Computed values

Task: estimate the r2SCAN+rVV10 result for the 119Sn Mössbauer spectrum of monoclinic Cs2CeSnS4 (P2/m).
Answer: isomer shift against CaSnO3 or SnO2 (Sn) 3.76 mm/s, quadrupole splitting (Sn) -0.12 mm/s, field gradient Vzz (Sn) 1.30 ×10²¹ V/m² and field gradient's asymmetry (Sn) 0.70

Task: estimate the r2SCAN+U+rVV10 shifted to the HSE06 gap result for monoclinic Al2VCl8 (C2/c).
Answer: refractive index at long wavelengths 1.70, electronic permittivity 2.88, refractive index at 589 nm 1.72, birefringence at long wavelengths 0.027, birefringence at 589 nm 0.030 and Abbe number 49

Task: estimate the DFT-r2SCAN result for hexagonal Ti3Ni2IrGa3 (P-62m).
Answer: interband ε2 (3 eV) 20 and interband ε2 (5 eV) 8.5

Task: estimate the DFT-r2SCAN result for trigonal KScCu2P2 (P-3m1).
Answer: absorption of a small sphere in water (400 to 700 nm) 12 μm²/μm³ and absorption of a small sphere in water (700 to 1350 nm) 1.5 μm²/μm³

Q: What does r2SCAN+rVV10 give for triclinic CaV2F12 (P-1)?
A: The electrons per atom (filled shells, V 3d) is 2.6, the band centre from the valence band top (filled shells, V 3d) is -3.35 eV, the electrons per atom (filled shells, F 2p) is 5.5 and the band centre from the valence band top (filled shells, F 2p) is -1.60 eV.

Q: What does r2SCAN+U+rVV10 give for trigonal HgMnTc2O8 (P-3m1)?
A: The formation energy is -1.5 eV per atom.

Q: What does r2SCAN+rVV10 give for orthorhombic Cs2Li2HfPo4 (C222)?
A: The electron mass (along a) is 0.71 m_e, the electron mass (along c) is 0.99 m_e and the electron mass (along b) is 2.1 m_e.

Task: estimate the DFT-HSE06 result for triclinic K2VSe3 (P-1).
Answer: sizes of the largest moments within atomic spheres (V) 0.79 μB

Task: estimate the r2SCAN+rVV10 result for Cs2NaSnSb2 (Ibam).
Answer: field gradient Vzz (Cs) -2.13 ×10²¹ V/m², field gradient's asymmetry (Cs) 0.65, quadrupole coupling size (Cs) 0.177 MHz, highest NQR line (Cs) 0.036 MHz, field gradient Vzz (Na) 0.59 ×10²¹ V/m² and field gradient's asymmetry (Na) 0.17

Task: estimate the r2SCAN+rVV10 result for rhombohedral BaSrIrCu (R3m).
Answer: mean Bader basin volume (Ba) 39.6 Å³, mean Bader basin volume (Sr) 38.2 Å³, mean Bader basin volume (Ir) 32.2 Å³ and mean Bader basin volume (Cu) 19.1 Å³

Task: estimate the DFT-r2SCAN result for the 121Sb Mössbauer spectrum of tetragonal Y2Pd4CuSb3 (P-4m2).
Answer: mean isomer shift against InSb 2.18 mm/s

Task: estimate the DFT-r2SCAN result for tetragonal CaAgAuSi2 (I-4m2).
Answer: unscreened plasma energy of free electrons 5.57 eV, least unscreened plasma energy over polarisations 5.24 eV, lowest plasmon 14.06 eV, plasmonic quality −ε1/ε2 at 633 nm 0.03, sunlight absorbed by an opaque piece 45 % and daylight through a 10 nm film 43 %